Simulation summary

Crystal; Case; Method; Remark; Reaction threshold energy from thermochemistry at 0 K [eV]
gas-phase ion-pair formation e⁻ + ZrCl3(Me-amd) → ZrCl2(Me-amd)⁺ + Cl⁻ + e⁻; Me-amd: N,N'-dimethylacetamidinato; PBE0-D3(BJ)//ωB97X-D3(BJ); not checked against measurements; 7.00
gas-phase reaction e + CHF₂CF₂CH₂F → CHF₂CFCH₂F + F⁺ + 2e; parent molecule: 1,1,2,2,3-pentafluoropropane; r²SCAN-D4//ωB97X-D3(BJ); -; 22.38
gas-phase DEA reaction CrO₂Cl(NH₂) + e⁻ → CrOCl(NH₂) + O⁻; -; CCSD(T)//ωB97X-D3(BJ); "not checked against measurements; some of this molecule's thresholds have a large triples correction"; 3.60
gas-phase reaction e + SiFBr₂I → SiBr₂I + F⁺ + 2e; -; CCSD(T)//ωB97X-D3(BJ); not checked against measurements; 23.68
electron attachment to an isolated AlCl₂(OCH₂CF₃) molecule with dissociation into neutral AlCl₂ and the OCH₂CF₃⁻ anion; -; r²SCAN-D4//ωB97X-D3(BJ); not checked against measurements; 2.42
gas-phase dissociative attachment (e + Hf(GeH₃)Cl₃ → GeH₃ + HfCl₃⁻); -; ωB97M-V//ωB97X-D3(BJ); not checked against measurements; 1.28
gas-phase dissociative ionization e⁻ + AlMe(SMe) → Al(SMe) + CH3⁺ + 2 e⁻; -; CCSD(T)//ωB97X-D3(BJ); not checked against measurements; 11.50
the gas-phase dissociative ionization e⁻ + RuO2H2 → RuO2H + H⁺ + 2 e⁻; -; r²SCAN-D4//ωB97X-D3(BJ); not checked against measurements; 16.63
gas-phase dissociative attachment (e + BF(NH₂)₂ → NH₂ + BF(NH₂)⁻); -; B2GP-PLYP-D3(BJ)//ωB97X-D3(BJ); not checked against measurements; 5.18
gas-phase dissociative ionization e⁻ + MgEt2 → MgEt + C2H5⁺ + 2 e⁻; -; PBE0-D3(BJ)//ωB97X-D3(BJ); not checked against measurements; 10.31
gas-phase dissociative ionization e⁻ + GaEt → Ga + C2H5⁺ + 2 e⁻; -; PBE0-D3(BJ)//ωB97X-D3(BJ); not checked against measurements; 10.49
gas-phase dissociative electron attachment e⁻ + Al(vinyl)3 → Al(vinyl)2 + C2H3⁻; -; CCSD(T)//ωB97X-D3(BJ); not checked against measurements; 3.30
gas-phase dissociative ionization e⁻ + MoCp2(OH)2 → MoCp(OH)2 + Cp⁺ + 2 e⁻; -; PBE0-D3(BJ)//ωB97X-D3(BJ); "not checked against measurements; a ground state's spin is unsure"; 10.65
gas-phase dissociative electron attachment e⁻ + GeMe(OMe)2 → Ge(OMe)2⁻ + CH3; -; r²SCAN-D4//ωB97X-D3(BJ); not checked against measurements; 0.61
gas-phase reaction e + MoOBr₃ → MoBr₃ + O⁺ + 2e; -; B2GP-PLYP-D3(BJ)//ωB97X-D3(BJ); not checked against measurements; 20.09
gas-phase dissociative electron attachment e⁻ + ZnCpCl → ZnCp⁻ + Cl; -; B2GP-PLYP-D3(BJ)//ωB97X-D3(BJ); not checked against measurements; 2.42
gas-phase dissociative ionization e⁻ + IrCp(CO)(NCMe) → IrCp(NCMe)⁺ + CO + 2 e⁻; NCMe: acetonitrile; B2GP-PLYP-D3(BJ)//ωB97X-D3(BJ); not checked against measurements; 8.69
the gas-phase dissociative ionization e⁻ + SiH2(vinyl) → SiH(vinyl)⁺ + H + 2 e⁻; -; PBE0-D3(BJ)//ωB97X-D3(BJ); not checked against measurements; 10.98
gas-phase dissociative ionization e⁻ + ZrCp → Zr⁺ + Cp + 2 e⁻; -; CCSD(T)//ωB97X-D3(BJ); "not checked against measurements; a ground state's spin is unsure; an atom's spin-orbit lowering may be too small"; 10.66
e + NiHCl → H + NiCl+ + 2e (dissociative ionization, gas phase); -; CCSD(T)//ωB97X-D3(BJ); not checked against measurements; 11.64
gas-phase dissociative ionization e⁻ + AlMe3(NCMe) → AlMe2(NCMe) + CH3⁺ + 2 e⁻; NCMe: acetonitrile; B2GP-PLYP-D3(BJ)//ωB97X-D3(BJ); not checked against measurements; 12.91
e + AsH₂(OH) → H + AsH(OH)+ + 2e (dissociative ionization, gas phase); -; CCSD(T)//ωB97X-D3(BJ); not checked against measurements; 11.21
gas-phase ion-pair formation e⁻ + SiMe2(NHtBu) → SiMe(NHtBu)⁺ + CH3⁻ + e⁻; -; r²SCAN-D4//ωB97X-D3(BJ); not checked against measurements; 9.42
gas-phase DEA reaction SnClBr + e⁻ → SnBr + Cl⁻; -; PBE0-D3(BJ)//ωB97X-D3(BJ); not checked against measurements; 0.36